First-principles data

At the B3LYP level, P2Se5 (P21/c) (remark: it relaxed far from the starting structure) shows an E$_{f}$ of -0.06 eV atom⁻¹.

According to r2SCAN+D3, quartz-type GeO$_{2}$ has a calculated band gap of 4.25 eV. Experiment gives it a band gap of 6.6 eV (hexagonal, quartz type).

According to SCAN, As$_{2}$U (#129) (remark: in its own antiferromagnetic order) has a magnetization M of 0.00 Bohr magnetons per atom.

At the r2SCAN+U level, cubic F$_{3}$KMn shows an E$_{f}$ of -3.04 eV atom⁻¹.

According to PBE0, BaCuFSe (#129) has an average volume per atom of 20.6 Å^3/atom.

According to rev-vdW-DF2, cubic Laves phase Al$_{2}$Gd has an incompressibility of 78 GPa. As measured, it has a bulk modulus of 78 GPa.

According to r2SCAN+rVV10, alpha-ClCs (#221) has a unit cell dimension a of 4.085 Å. In the lab, it shows a = 4.12 Å (ClCs type, from d-spacing of (100), powder X-ray diffraction).

At the rev-vdW-DF2 level, cubic Laves phase Al$_{2}$La shows an average volume per atom of 22.2 Å^3/atom.